| Formula | Space group | Case | Theory | Remark | Result |
|---|---|---|---|---|---|
| Rb3Mn2Br7 | I4/mmm | (001) facet, 13.6 Å slab | HSE06 hybrid DFT | not the ground state | largest atomic spin magnetic moment 4.659 μB |
| ordered Zr0.5Ti0.5N | P4mm | Sn(Ti) (site 2 of 4), doped with 25% tin | HSE06 hybrid DFT | - | electronic density of states near the Fermi level (within about 0.4 eV) 0.314 states/eV per atom |
| CrAl8 | I4/mmm | neutral Cr-on-Al antisite (next to 11 Al and 1 Cr), 27-atom cell, Cr-rich | DFT (PBEsol) | doubtful | defect formation enthalpy ΔH_f -0.41 eV |
| Pd14InSb | P4/mmm | V(Pd) (q = 0) (site 4 of 5), cell size N_atoms = 32 | r2SCAN meta-GGA | - | electronic density of states near the Fermi level (within about 0.4 eV) 1.067 states/eV per atom |